DFT results

LiRu₃S₆ (space group P3̄m1, #164) | PET-OMat-S (machine-learned potential) (remark: doubtful: it includes the strain energy of another functional's geometry) | energy of formation: -0.36 eV per atom
Cd3In (space group Immm) | PBEsol+D3(BJ) | theoretical band gap: 0.00 eV
sulvanite-type copper tantalum telluride | GGA-PBE | lowest optical phonon at the zone centre (negative if imaginary): 62.85 cm⁻¹ | mean electronic relative permittivity: 8.926 | long-wavelength refractive index (mean over directions): 2.988 | birefringence (extraordinary less ordinary index): 0.000
Au2In6Sn (space group P-3m1), +1.2% biaxial strain in the (0001) plane | SevenNet-0 (machine-learned potential) | volume: 27.3 Å³ per atom